Simulation summary

Task: estimate the ωB97X-D3(BJ) result for the gas-phase ligand exchange Ni(CH2CHCH2)Cp + AlCl3 → NiCpCl + Al(CH2CHCH2)Cl2.
Answer: ΔS_r(T = 298 K, P = 1 bar) 37.0 J/(mol K) and zero-point energy correction to the reaction enthalpy -3.8 kJ/mol

Q: What does ωB97X-D3(BJ) give for the gas-phase protolysis TaF5 + HCOOH → Ta(HCOO)F4 + HF?
A: The ΔS_r(T = 298 K, P = 1 bar) is -29.2 J/(mol K) and the zero-point energy correction to the reaction enthalpy is -6.1 kJ/mol.

Q: What does ωB97X-D3(BJ) give for the gas-phase reaction HfCp2Cl2 + Si(OH)3(Si(OH)3) → Hf(Si(OH)3)Cp2Cl + SiCl(OH)3 (second reactant: a molecular model of an oxygen vacancy, which is an Si-Si bond; surface modeled: silica)?
A: The ΔS_r(T = 298 K, P = 1 bar) is 1.6 J/(mol K) and the zero-point energy correction to the reaction enthalpy is -1.7 kJ/mol.

Task: estimate the ωB97X-D3(BJ) result for the vapor-phase conversion of HfCl₄ and AlH₃ into HfHCl₃ and AlH₂Cl by exchange of ligands.
Answer: ΔS_r(T = 298 K, P = 1 bar) 27.4 J/(mol K) and zero-point energy correction to the reaction enthalpy 2.9 kJ/mol

Q: What does ωB97X-D3(BJ) give for GeH₄ + GeH₂ → GeH₃GeH₃ (insertion, gas phase)?
A: The ΔS_r(T = 298 K, P = 1 bar) is -140.0 J/(mol K) and the zero-point energy correction to the reaction enthalpy is 14.9 kJ/mol.

Task: estimate the ωB97X-D3(BJ) result for the bimolecular gas-phase abstraction step CH₃ + PtF₆ → CH₃F + PtF₅.
Answer: ΔS_r(T = 298 K, P = 1 bar) 28.8 J/(mol K) and zero-point energy correction to the reaction enthalpy 16.8 kJ/mol

Q: What does ωB97X-D3(BJ) give for the gas-phase reaction MoCl5 + cyclo[OSiH2OSiH2OSiH2] → Mo(OSiH2OSiH2OSiH2Cl)Cl4 (second reactant: a molecular model of a siloxane ring of three Si; surface modeled: silica) (remark: the new group bends back onto the metal, which a surface may not allow; the bond is only partly broken in the product)?
A: The ΔS_r(T = 298 K, P = 1 bar) is -172.7 J/(mol K) and the zero-point energy correction to the reaction enthalpy is 3.2 kJ/mol.

Task: estimate the ωB97X-D3(BJ) result for the gas-phase protolysis Ir(acac)(cod) + N2H4 → Ir(NH2NH)(cod) + Hacac (Hacac: acetylacetone (enol), acac: acetylacetonate, cod: 1,5-cyclooctadiene).
Answer: ΔS_r(T = 298 K, P = 1 bar) 25.5 J/(mol K) and zero-point energy correction to the reaction enthalpy -2.0 kJ/mol

Task: estimate the ωB97X-D3(BJ) result for the gas-phase protolysis AlH(CH3)2 + HCl → AlH(CH3)Cl + CH4.
Answer: ΔS_r(T = 298 K, P = 1 bar) -9.8 J/(mol K) and zero-point energy correction to the reaction enthalpy 11.8 kJ/mol

Task: estimate the ωB97X-D3(BJ) result for Pt(CH₃)₂(CO)₂ + SiH₂ → Pt(SiH₂CH₃)(CH₃)(CO)₂ (insertion, gas phase).
Answer: ΔS_r(T = 298 K, P = 1 bar) -157.2 J/(mol K) and zero-point energy correction to the reaction enthalpy 16.3 kJ/mol

Q: What does ωB97X-D3(BJ) give for the gas-phase protolysis Ir(EtCp)(cod) + HCOOH → Ir(HCOO)(cod) + EtCpH (EtCpH: 1-ethylcyclopentadiene, cod: 1,5-cyclooctadiene)?
A: The ΔS_r(T = 298 K, P = 1 bar) is 20.4 J/(mol K) and the zero-point energy correction to the reaction enthalpy is -2.9 kJ/mol.

Q: What does ωB97X-D3(BJ) give for the gas-phase protolysis WCl5 + HCOOH → W(HCOO)Cl4 + HCl?
A: The ΔS_r(T = 298 K, P = 1 bar) is -31.3 J/(mol K) and the zero-point energy correction to the reaction enthalpy is -9.7 kJ/mol.

Task: estimate the ωB97X-D3(BJ) result for the vapor-phase conversion of WOCl₄ and AlI₃ into WOCl₃I and AlClI₂ by exchange of ligands.
Answer: ΔS_r(T = 298 K, P = 1 bar) 23.3 J/(mol K) and zero-point energy correction to the reaction enthalpy -0.3 kJ/mol

Task: estimate the ωB97X-D3(BJ) result for the gas-phase ligand exchange SnCl4 + SiH2Cl2 → SnHCl3 + SiHCl3.
Answer: ΔS_r(T = 298 K, P = 1 bar) 7.5 J/(mol K) and zero-point energy correction to the reaction enthalpy -1.6 kJ/mol

Task: estimate the ωB97X-D3(BJ) result for MoF₆ + HCOOH → Mo(HCOO)F₅ + HF (gas-phase protonolysis).
Answer: ΔS_r(T = 298 K, P = 1 bar) 2.3 J/(mol K) and zero-point energy correction to the reaction enthalpy -9.2 kJ/mol

Q: What does ωB97X-D3(BJ) give for the gas-phase ligand exchange B(CH3)3 + Si2H6 → BH(CH3)2 + CH3SiH2SiH3?
A: The ΔS_r(T = 298 K, P = 1 bar) is 22.5 J/(mol K) and the zero-point energy correction to the reaction enthalpy is 2.7 kJ/mol.